At the LDA level, the (11-20) facet of MAX-phase GaV2C (4.4 Å film) shows a work function Φ of 4.49 eV.
According to HSE06, a platinum dopant on an iridium site in Rh3IrCa2 [#166] (1 in 4) has a density of electronic states g(E) within roughly 0.4 eV on either side of the Fermi level of 0.517 states/eV per atom.